Simulation summary

Task: estimate the PBEsol+DMFT result for a Sb dopant on an As site (site 3 of 3) in Ni3PdSr2As4 in P-4m2, no. 115 (doped with 12.5% antimony).
Answer: largest lasting moment of a d shell in the paramagnet 0.200 μB and largest instantaneous moment of a d shell 1.015 μB

Q: What does PBEsol+DMFT give for layered RhLiO2 in R-3m, no. 166?
A: The largest lasting moment of a d shell in the paramagnet is 0.042 μB and the largest instantaneous moment of a d shell is 0.985 μB.

Q: What does PBEsol+DMFT give for RuMg2H6(111) in Fm-3m, no. 225 (slab thickness = 3.8 Å)?
A: The largest lasting moment of a d shell in the paramagnet is 0.021 μB and the largest instantaneous moment of a d shell is 1.188 μB.

Task: estimate the PBEsol+DMFT result for Ti substituting for Mg (3-fold site) in Mg3BN3 in P63/mmc (1 in 24).
Answer: largest lasting moment of a d shell in the paramagnet 1.840 μB and largest instantaneous moment of a d shell 2.119 μB

Task: estimate the PBEsol+DMFT result for inverse Heusler CoMn2Sb(110) (slab thickness = 4.2 Å).
Answer: largest lasting moment of a d shell in the paramagnet 3.843 μB and largest instantaneous moment of a d shell 3.936 μB

Task: estimate the PBEsol+DMFT result for Cu2FeSr3O9 in P-3, no. 147.
Answer: largest lasting moment of a d shell in the paramagnet 3.002 μB and largest instantaneous moment of a d shell 3.255 μB

Q: What does PBEsol+DMFT give for W4Cr3CN6 in P3m1, no. 156?
A: The largest lasting moment of a d shell in the paramagnet is 1.639 μB and the largest instantaneous moment of a d shell is 2.503 μB.

Q: What does PBEsol+DMFT give for RhMnP in Pnma, no. 62?
A: The largest lasting moment of a d shell in the paramagnet is 2.996 μB and the largest instantaneous moment of a d shell is 3.285 μB.

Q: What does PBEsol+DMFT give for Al3Ir2Mn in P4/mmm, no. 123?
A: The largest lasting moment of a d shell in the paramagnet is 2.434 μB and the largest instantaneous moment of a d shell is 2.869 μB.

Task: estimate the PBEsol+DMFT result for a (100)-oriented film of FeMnBaP2 (roughly 8 angstroms thick).
Answer: largest lasting moment of a d shell in the paramagnet 2.964 μB and largest instantaneous moment of a d shell 3.215 μB

Task: estimate the PBEsol+DMFT result for Sn2VBaF8(110) in P-1, no. 2 (slab thickness = 10.4 Å).
Answer: largest lasting moment of a d shell in the paramagnet 2.970 μB and largest instantaneous moment of a d shell 3.005 μB

Q: What does PBEsol+DMFT give for a W dopant on an Al site (6-fold site) in delta-Al3Pd2 (1 out of 18)?
A: The largest lasting moment of a d shell in the paramagnet is 0.018 μB and the largest instantaneous moment of a d shell is 0.738 μB.